Computed values

[DFT-PBEsol] orthorhombic PdK2S2 (space group Cmc2_1) (remark: without LO-TO splitting): top zone-centre optical mode = 327 cm^-1
[DFT-r2SCAN] rhombohedral ordered In0.4Al0.6P (space group R3m): cell volume per atom = 22.5 A^3/atom